Calculated properties

We ran r²SCAN+rVV10 on a short-circuited W(110)/Hf<sub>0.5</sub>Zr<sub>0.5</sub>O<sub>2</sub>(001)/W(110) capacitor with a polar Pca2_1 film (8 cation planes thick, ordered alloy, bcc W strained to fit the film, abrupt single-domain model, polarization counted from cubic fluorite, with 1/2 O added for each outermost cation at its top interface, polarized away from the top interface, at the interface that the polarization points away from) (remark: not checked against measurements) and found that its interlayer spacing between the last cation layer of the film and the first electrode layer is 3.02 Å, its Δz<sub>buckling</sub> (first electrode layer) is 0.22 Å, its net Bader charge on the half of the electrode adjacent to the interface is 6.63 e/nm², its mean O Bader charge (outermost O sites of the film) is -1.23 e and its maximum O–cation rumpling at the film's termination (positive for O outward) is 1.77 Å.